First-principles data

Compound & Space group & Theory & Remark & Computed energy gap [eV] \\
\hline
Pt3Bi2S2 & I213 & DFT-r2SCAN & - & 0.00 \\
zinc blende PoZn & - & DFT-HSE06 & without spin-orbit coupling & 0.47 \\
Mg17HgSi9 & R3 & DFT-HSE06 & - & 0.50 \\
Hg2Zn3S5 & Imm2 & r2SCANh & - & 1.77 \\
vacancy-ordered double perovskite Cl$_{6}$Rb$_{2}$Ti & - & r2SCAN+rVV10 & - & 2.41 \\
Mg2AlSi2 & P-3m1 & DFT-r2SCAN & - & 0.00 \\
MoO$_{6}$TiZn & R3 & DFT-HSE06 & - & 4.53 \\
Ca4ZrTi3Si4O20 & P-1 & PBE0 & - & 5.68 \\
KY2CCl2 & P63/mmc & DFT-r2SCAN & - & 0.00 \\
CdSTeZn & Pmm2 & DFT-HSE06 & - & 1.39 \\
BBaF$_{3}$O & P2$_{1}$/c & DFT-HSE06 & - & 9.19 \\
Al$_{12}$Ca$_{4}$Mg$_{13}$ & I$\bar{4}$3m & DFT-r2SCAN & - & 0.00 \\
Cd$_{2}$Ge$_{3}$S$_{5}$Te & Cc & DFT-r2SCAN & - & 1.73 \\
InNaP$_{2}$Sn & R3m & DFT-HSE06 & - & 0.96 \\
BiMg$_{3}$N & P6$_{3}$/mmc & DFT-HSE06 & - & 1.23 \\
GeB2O5 & P1 & DFT-HSE06 & - & 6.81 \\
DyFS & P4/nmm & DFT-HSE06 & 4f levels left out & 2.16 \\
IrS$_{2}$SeY & Pnma & HSE06+D3 & - & 1.81 \\
Li2Ba3Zr(PO4)4 & P3 & DFT-HSE06 & - & 5.25 \\
Cs3RbTe3S3 & P1 & DD-RSH-CAM with spin-orbit coupling & - & 2.27 \\
Ag$_{2}$GeMgO$_{4}$ & I$\bar{4}$ & TASK & - & 1.69 \\
Be$_{2}$Sc & P6/mmm & DFT-r2SCAN & - & 0.00 \\
Al$_{2}$SeSi & I$\bar{4}$2d & DFT-HSE06 & - & 1.78 \\
AsBiO$_{3}$ & P2$_{1}$/m & DFT-HSE06 & - & 3.10 \\